Calculated properties

According to r2SCAN+rVV10, Hf(NEt2)4 adsorbed on β-Si3N4(0001) with 6.0 NH2 and 6.0 NH per nm² (molecularly adsorbed at 0.67 per nm²) has a shortest nonbonded distance from adsorbate Hf to surface H of 3.36 Å, a largest change in Hf-N bond length on adsorption of 0.012 Å and a largest change in C-N bond length on adsorption of 0.012 Å. According to r2SCAN+rVV10, Hf(OMe)4 adsorbed on diamond(100)-(2×1), with one H on each dimer atom (molecularly adsorbed at 0.99 per nm²) has a shortest nonbonded distance from adsorbate Hf to surface H of 3.02 Å and a largest change in Hf-O bond length on adsorption of 0.015 Å.